DFT results

Task: estimate the HSE06 + SOC result for n-type conduction in monoclinic Y₁₅LaO₂₄ (C2, No. 5).
Answer: Seebeck coefficient at 900 K and a carrier concentration of 1e+18 cm⁻³ -559 μV K⁻¹, Seebeck coefficient at 900 K and a carrier concentration of 1e+19 cm⁻³ -362 μV K⁻¹, Seebeck coefficient at 900 K and a carrier concentration of 1e+20 cm⁻³ -176 μV K⁻¹ and Seebeck coefficient at 900 K and a carrier concentration of 1e+21 cm⁻³ -33 μV K⁻¹

Q: What does HSE06 + SOC give for n-type conduction in monoclinic Bi₃AsS₃ (P2₁/m, No. 11)?
A: The Seebeck coefficient at 900 K and a carrier concentration of 1e+18 cm⁻³ is 6 μV K⁻¹, the Seebeck coefficient at 900 K and a carrier concentration of 1e+19 cm⁻³ is -25 μV K⁻¹ and the Seebeck coefficient at 900 K and a carrier concentration of 1e+20 cm⁻³ is -135 μV K⁻¹.

Q: What does r2SCAN + SOC give for n-type conduction in rhombohedral RhBa₂TeO₆ (R-3m, No. 166) (remark: The undoped crystal's own electrons and holes change the coefficient by 10 μV/K or more up to 10¹⁸ per cm³ at 600 K and up to 10¹⁹ at 900 K, and the second set's often at heavier doping and lower temperature too. Those values, of which some even have their sign reversed, hang on the gap, and on giving electrons and holes the same relaxation time. r2SCAN usually makes a gap too narrow. HSE06 gives these bands a gap of 1.47 eV)?
A: The Seebeck coefficient at 900 K and a carrier concentration of 1e+18 cm⁻³ is 288 μV K⁻¹, the Seebeck coefficient at 900 K and a carrier concentration of 1e+19 cm⁻³ is -428 μV K⁻¹, the Seebeck coefficient at 900 K and a carrier concentration of 1e+20 cm⁻³ is -381 μV K⁻¹ and the Seebeck coefficient at 900 K and a carrier concentration of 1e+21 cm⁻³ is -186 μV K⁻¹.

Q: What does HSE06 + SOC give for electrons in Bi12SiO20 (I23)?
A: The Seebeck coefficient at 900 K and a carrier concentration of 1e+18 cm⁻³ is -677 μV K⁻¹, the Seebeck coefficient at 900 K and a carrier concentration of 1e+19 cm⁻³ is -479 μV K⁻¹, the Seebeck coefficient at 900 K and a carrier concentration of 1e+20 cm⁻³ is -283 μV K⁻¹ and the Seebeck coefficient at 900 K and a carrier concentration of 1e+21 cm⁻³ is -103 μV K⁻¹.

Q: What does r2SCAN + SOC give for n-type conduction in cubic ZrZnF₆ (remark: The electrons are so heavy that they may hop rather than move in bands, which the calculation assumes)?
A: The Seebeck coefficient at 900 K and a carrier concentration of 1e+18 cm⁻³ is -922 μV K⁻¹, the Seebeck coefficient at 900 K and a carrier concentration of 1e+19 cm⁻³ is -724 μV K⁻¹, the Seebeck coefficient at 900 K and a carrier concentration of 1e+20 cm⁻³ is -525 μV K⁻¹ and the Seebeck coefficient at 900 K and a carrier concentration of 1e+21 cm⁻³ is -326 μV K⁻¹.

Task: estimate the HSE06 + SOC result for holes in Ga4SnS7 (Pc).
Answer: Seebeck coefficient at 900 K and a carrier concentration of 1e+18 cm⁻³ 712 μV K⁻¹, Seebeck coefficient at 900 K and a carrier concentration of 1e+19 cm⁻³ 514 μV K⁻¹, Seebeck coefficient at 900 K and a carrier concentration of 1e+20 cm⁻³ 317 μV K⁻¹ and Seebeck coefficient at 900 K and a carrier concentration of 1e+21 cm⁻³ 129 μV K⁻¹

Q: What does r2SCAN + SOC give for n-type conduction in beta-Ca₃N₂?
A: The Seebeck coefficient at 900 K and a carrier concentration of 1e+18 cm⁻³ is -486 μV K⁻¹, the Seebeck coefficient at 900 K and a carrier concentration of 1e+19 cm⁻³ is -294 μV K⁻¹ and the Seebeck coefficient at 900 K and a carrier concentration of 1e+20 cm⁻³ is -124 μV K⁻¹.

Q: What does r2SCAN + SOC give for n-type conduction in tetragonal BeCu₂GeS₄ (I-42m, No. 121) (remark: The undoped crystal's own electrons and holes change the coefficient by 10 μV/K or more up to 10¹⁸ per cm³ at 600 K and up to 10¹⁹ at 900 K, and the second set's often at heavier doping and lower temperature too. Those values hang on the gap, and on giving electrons and holes the same relaxation time. r2SCAN usually makes a gap too narrow. HSE06 gives these bands a gap of 1.53 eV)?
A: The Seebeck coefficient at 900 K and a carrier concentration of 1e+18 cm⁻³ is -224 μV K⁻¹, the Seebeck coefficient at 900 K and a carrier concentration of 1e+19 cm⁻³ is -403 μV K⁻¹, the Seebeck coefficient at 900 K and a carrier concentration of 1e+20 cm⁻³ is -251 μV K⁻¹ and the Seebeck coefficient at 900 K and a carrier concentration of 1e+21 cm⁻³ is -102 μV K⁻¹.

Q: What does DFT-HSE06 give for n-type conduction in orthorhombic MoDyB₄ (Pbam, No. 55)?
A: The Seebeck coefficient at 900 K and a carrier concentration of 1e+18 cm⁻³ is -43 μV K⁻¹, the Seebeck coefficient at 900 K and a carrier concentration of 1e+19 cm⁻³ is -170 μV K⁻¹, the Seebeck coefficient at 900 K and a carrier concentration of 1e+20 cm⁻³ is -311 μV K⁻¹ and the Seebeck coefficient at 900 K and a carrier concentration of 1e+21 cm⁻³ is -144 μV K⁻¹.

Task: estimate the HSE06 + SOC result for n-type conduction in orthorhombic NbCaO₂N (Pmc2₁, No. 26).
Answer: Seebeck coefficient at 900 K and a carrier concentration of 1e+18 cm⁻³ -767 μV K⁻¹, Seebeck coefficient at 900 K and a carrier concentration of 1e+19 cm⁻³ -568 μV K⁻¹, Seebeck coefficient at 900 K and a carrier concentration of 1e+20 cm⁻³ -371 μV K⁻¹ and Seebeck coefficient at 900 K and a carrier concentration of 1e+21 cm⁻³ -178 μV K⁻¹

Q: What does HSE06 + SOC give for valence-band holes in monoclinic TiZr₂Pb₃O₉ (Cm, No. 8)?
A: The Seebeck coefficient at 900 K and a carrier concentration of 1e+18 cm⁻³ is 660 μV K⁻¹, the Seebeck coefficient at 900 K and a carrier concentration of 1e+19 cm⁻³ is 462 μV K⁻¹, the Seebeck coefficient at 900 K and a carrier concentration of 1e+20 cm⁻³ is 269 μV K⁻¹ and the Seebeck coefficient at 900 K and a carrier concentration of 1e+21 cm⁻³ is 120 μV K⁻¹.

Q: What does r2SCAN + SOC give for electrons in CaGe2O5 (Pbam)?
A: The Seebeck coefficient at 900 K and a carrier concentration of 1e+18 cm⁻³ is -495 μV K⁻¹, the Seebeck coefficient at 900 K and a carrier concentration of 1e+19 cm⁻³ is -300 μV K⁻¹ and the Seebeck coefficient at 900 K and a carrier concentration of 1e+20 cm⁻³ is -126 μV K⁻¹.

Q: What does HSE06 + SOC give for valence-band holes in rhombohedral CuK₅Sb₂ (R-3m, No. 166)?
A: The Seebeck coefficient at 900 K and a carrier concentration of 1e+18 cm⁻³ is 716 μV K⁻¹, the Seebeck coefficient at 900 K and a carrier concentration of 1e+19 cm⁻³ is 522 μV K⁻¹, the Seebeck coefficient at 900 K and a carrier concentration of 1e+20 cm⁻³ is 328 μV K⁻¹ and the Seebeck coefficient at 900 K and a carrier concentration of 1e+21 cm⁻³ is 155 μV K⁻¹.

Q: What does HSE06 + SOC give for n-type conduction in rhombohedral MoY₆O₁₂ (R-3, No. 148) (remark: The electrons are so heavy that they may hop rather than move in bands, which the calculation assumes)?
A: The Seebeck coefficient at 900 K and a carrier concentration of 1e+18 cm⁻³ is -803 μV K⁻¹, the Seebeck coefficient at 900 K and a carrier concentration of 1e+19 cm⁻³ is -604 μV K⁻¹, the Seebeck coefficient at 900 K and a carrier concentration of 1e+20 cm⁻³ is -406 μV K⁻¹ and the Seebeck coefficient at 900 K and a carrier concentration of 1e+21 cm⁻³ is -205 μV K⁻¹.

Q: What does HSE06 + SOC give for n-type conduction in orthorhombic VMgLiO₄ (Cmcm, No. 63)?
A: The Seebeck coefficient at 900 K and a carrier concentration of 1e+18 cm⁻³ is -864 μV K⁻¹, the Seebeck coefficient at 900 K and a carrier concentration of 1e+19 cm⁻³ is -666 μV K⁻¹, the Seebeck coefficient at 900 K and a carrier concentration of 1e+20 cm⁻³ is -468 μV K⁻¹ and the Seebeck coefficient at 900 K and a carrier concentration of 1e+21 cm⁻³ is -273 μV K⁻¹.

Task: estimate the HSE06 + SOC result for holes in RbInW2O8 (P-3m1).
Answer: Seebeck coefficient at 900 K and a carrier concentration of 1e+18 cm⁻³ 852 μV K⁻¹, Seebeck coefficient at 900 K and a carrier concentration of 1e+19 cm⁻³ 654 μV K⁻¹, Seebeck coefficient at 900 K and a carrier concentration of 1e+20 cm⁻³ 455 μV K⁻¹ and Seebeck coefficient at 900 K and a carrier concentration of 1e+21 cm⁻³ 257 μV K⁻¹

Q: What does r2SCAN + SOC give for n-type conduction in tetragonal SmAsO₄ (I4₁/amd, No. 141)?
A: The Seebeck coefficient at 900 K and a carrier concentration of 1e+18 cm⁻³ is -543 μV K⁻¹, the Seebeck coefficient at 900 K and a carrier concentration of 1e+19 cm⁻³ is -347 μV K⁻¹ and the Seebeck coefficient at 900 K and a carrier concentration of 1e+20 cm⁻³ is -166 μV K⁻¹.

Task: estimate the HSE06 + SOC result for n-type conduction in arsenopyrite-type RuSbTe.
Answer: Seebeck coefficient at 900 K and a carrier concentration of 1e+18 cm⁻³ -356 μV K⁻¹, Seebeck coefficient at 900 K and a carrier concentration of 1e+19 cm⁻³ -594 μV K⁻¹, Seebeck coefficient at 900 K and a carrier concentration of 1e+20 cm⁻³ -404 μV K⁻¹ and Seebeck coefficient at 900 K and a carrier concentration of 1e+21 cm⁻³ -207 μV K⁻¹

Q: What does HSE06 + SOC give for n-type conduction in triclinic Mg₂B₂O₅?
A: The Seebeck coefficient at 900 K and a carrier concentration of 1e+18 cm⁻³ is -544 μV K⁻¹, the Seebeck coefficient at 900 K and a carrier concentration of 1e+19 cm⁻³ is -347 μV K⁻¹ and the Seebeck coefficient at 900 K and a carrier concentration of 1e+20 cm⁻³ is -164 μV K⁻¹.

Task: estimate the r2SCAN + SOC result for n-type conduction in triclinic C₃H₄LiN₇O (P-1, No. 2).
Answer: Seebeck coefficient at 900 K and a carrier concentration of 1e+18 cm⁻³ -698 μV K⁻¹, Seebeck coefficient at 900 K and a carrier concentration of 1e+19 cm⁻³ -500 μV K⁻¹, Seebeck coefficient at 900 K and a carrier concentration of 1e+20 cm⁻³ -302 μV K⁻¹ and Seebeck coefficient at 900 K and a carrier concentration of 1e+21 cm⁻³ -113 μV K⁻¹

Task: estimate the r2SCAN + SOC result for valence-band holes in monoclinic BiKO₂ (C2/c, No. 15).
Answer: Seebeck coefficient at 900 K and a carrier concentration of 1e+18 cm⁻³ 749 μV K⁻¹, Seebeck coefficient at 900 K and a carrier concentration of 1e+19 cm⁻³ 550 μV K⁻¹, Seebeck coefficient at 900 K and a carrier concentration of 1e+20 cm⁻³ 354 μV K⁻¹ and Seebeck coefficient at 900 K and a carrier concentration of 1e+21 cm⁻³ 167 μV K⁻¹

Task: estimate the HSE06 + SOC result for holes in LiNbO3-type MgTiO3 (R3c).
Answer: Seebeck coefficient at 900 K and a carrier concentration of 1e+18 cm⁻³ 851 μV K⁻¹, Seebeck coefficient at 900 K and a carrier concentration of 1e+19 cm⁻³ 653 μV K⁻¹, Seebeck coefficient at 900 K and a carrier concentration of 1e+20 cm⁻³ 456 μV K⁻¹ and Seebeck coefficient at 900 K and a carrier concentration of 1e+21 cm⁻³ 263 μV K⁻¹

Task: estimate the HSE06 + SOC result for electrons in PaCl5 (C2/c) (remark: The electrons are so heavy that they may hop rather than move in bands, which the calculation assumes).
Answer: Seebeck coefficient at 900 K and a carrier concentration of 1e+18 cm⁻³ -839 μV K⁻¹, Seebeck coefficient at 900 K and a carrier concentration of 1e+19 cm⁻³ -641 μV K⁻¹, Seebeck coefficient at 900 K and a carrier concentration of 1e+20 cm⁻³ -442 μV K⁻¹ and Seebeck coefficient at 900 K and a carrier concentration of 1e+21 cm⁻³ -240 μV K⁻¹

Q: What does HSE06 + SOC give for valence-band holes in trirutile-type TiLi₂F₆?
A: The Seebeck coefficient at 900 K and a carrier concentration of 1e+18 cm⁻³ is 813 μV K⁻¹, the Seebeck coefficient at 900 K and a carrier concentration of 1e+19 cm⁻³ is 614 μV K⁻¹, the Seebeck coefficient at 900 K and a carrier concentration of 1e+20 cm⁻³ is 417 μV K⁻¹ and the Seebeck coefficient at 900 K and a carrier concentration of 1e+21 cm⁻³ is 226 μV K⁻¹.